SiO2(101) (α-cristobalite, 4.9 single silanols/nm²), band of the torsion of OH bonded to Si (one mode per cell) at the reacting site after the step Ge-O-H* + HfCl4 → Ge-O-HfCl3* + HCl (earlier: GeCl4 binds at O-H and loses Cl as HCl, then H2O replaces the grafted group's Cl with OH, releasing HCl (three times)), cell covering 1.6 square nanometres; r²SCAN+rVV10 (remark: the product may have lower forms; less sure, as it couples to atoms that were held); share of the named motion in the band: 69 %